Computed values

Formula; Symmetry; System; Theory; Remark; Result
amorphous-phase Rh₃₅Si₆₅; -; melt-and-quench method; PBEsol; a learned potential made the glass; "typical Rh–Rh nearest-neighbor distance 2.82 Å; typical Rh→Si NN distance 2.36 Å; typical Si–Si nearest-neighbor distance 2.44 Å"
RhAl; Pm-3m; randomly placed Al atoms on Rh sites, 6.1 per 100 lattice sites, or 12% of the Rh sites; PBEsol; -; "typical Rh–Rh nearest-neighbor distance 2.97 Å; typical shortest Rh–Al distance for each Rh atom 2.54 Å; typical Al–Al nearest-neighbor distance 2.68 Å"